Simulation summary

Compound	Space group	Case	Functional	Remark	Result
non-crystalline InGaZnO4 formed by cooling at 270 kelvin per picosecond	-	O atom (neighbours Ga at 1.83 Å (which has 4 O), Ga at 1.87 Å (4 O), In at 2.16 Å (5 O); 2.41 Å from the defect) at an O vacancy (charge +2; the missing O was bonded to 3 In and 1 Ga; nearest metals In at 2.2 Å, In at 2.3 Å, Ga at 2.3 Å, In at 2.7 Å and In at 3.4 Å)	r²SCAN ΔSCF	not checked against measurements; a learned potential made the glass; the structure isn't a minimum in HSE06; without the cell's charged background, about 0.2 eV higher per unit of positive charge	oxygen 1s core-level binding energy minus its mean value in the film without defects 1.37 eV
beta-gallium oxide	-	interstitial carbon diffusion, path: the lowest for long-range travel along one line, charge +4	PBEsol	a rival form or path lies close; not checked against measurements	ΔV_m (> 0 if the migration barrier rises under compression) -0.3 Å^3; strain derivative of the migration barrier for biaxial strain in the (001) plane (tensile positive) -2 meV/%; strain derivative of the migration barrier for uniaxial stress along [100] (tensile strain positive) 6 meV/%
the gas-phase dissociative electron attachment e⁻ + GaCl3(thf) → GaCl2(thf) + Cl⁻	-	thf: tetrahydrofuran	r²SCAN-D4//ωB97X-D3(BJ)	not checked against measurements	thermochemical threshold at 0 K 0.87 eV
bare Mo(110)	-	band of the up-and-down vibration of H bonded to three Mo (mixed with the in-plane vibration of H bonded to three Mo; one mode per cell) at the reacting site before the step Br* + H* → HBr (earlier: HBr dissociates at a bond to H), 1.1 nm² cell	rev-vdW-DF2	not checked against measurements	IR band intensity per simulation cell (electric field along the surface normal) 0.3 km/mol
TaTiN2	I41/amd	ordered alloy	r2SCAN	-	incompressibility 322 GPa
amorphous WO3 with 4.1 OH/nm² (model of the native oxide on W)	-	reaction pyridine → C5H5N(H)* (in which the surface's O-H bond parts, with what it took from the surface in brackets), A = 1.46 nm² per cell	ωB97M-V//r²SCAN+rVV10	not checked against measurements; one patch of a glass that a learned potential made	reaction energy to the adsorbed products, relative to the separated reactants -1.41 eV
O-site N in amorphous In-Zn mixed oxide ([In]:[Zn] = 1:2)	-	O site originally coordinated by four In atoms at 2.11, 2.13, 2.26 and 2.32 Å	HSE06 (relaxed in HSE06)	a learned potential made the glass; not checked against measurements, and a related check on crystals missed; one site in one model; includes a lasting rearrangement of the glass	effective correlation energy U -1.19 eV
reaction C2H2* → 2 CH* on N-terminated ε-TaN(10-11)	-	-	rev-vdW-DF2	not checked against measurements	reaction energy E_rxn, non-interacting separate adsorbates -0.39 eV
clean (111) surface of copper	-	reaction Ru(tmm)(CO)3 → Ru(tmm)(CO)2* + CO* (Ru(tmm)(CO)3 = tricarbonyl(trimethylenemethane)ruthenium) at a full inhibitor layer of pyridine (bound by pyridine → C5H4N* + ½ H2; 4.7 per nm²), A = 1.48 nm² per cell	rev-vdW-DF2//r²SCAN+rVV10	not checked against measurements; a surface atom is drawn up, over an unknown barrier	reaction energy to the adsorbed products, relative to the separated reactants 1.74 eV
SiH(C2H4) + H⁺ + 2e⁻ channel in the electron ionization of gas-phase SiH2(C2H4)	-	-	CCSD(T)//ωB97X-D3(BJ)	not checked against measurements	thermochemical threshold at 0 K 17.50 eV
disilicon dinitride oxide	Cmc21	nearest-neighbor H_i–H_i pair, most stable configuration of each charge state	HSE06	not checked against measurements	change in defect formation energy at -1.5% volumetric strain under hydrostatic deformation, charge state 0 76 meV; change in defect formation energy at +1.5% volumetric strain under hydrostatic deformation, charge state 0 -64 meV; E_form(ε_biax = -2%) − E_form(ε_biax = 0), (001) plane, q = 0 207 meV; E_form(ε_biax = +2%) − E_form(ε_biax = 0), (001) plane, q = 0 -128 meV; change in defect formation energy at -1% strain under uniaxial stress along [100], charge state 0 10 meV; change in defect formation energy at +1% strain under uniaxial stress along [100], charge state 0 -9 meV
O on N's site in a stack of monoclinic HfO2(010) between TiN(001) electrodes with 7.5 more O per nm²	-	electrode plane in contact with the oxide, interface 1, first shell of 5 Ti, defect coverage 9.4×10¹³ cm⁻²	r2SCAN	one site in one model; only its sign was checked against measurements	ΔΦ_e, positive for increasing effective work function 0.00 eV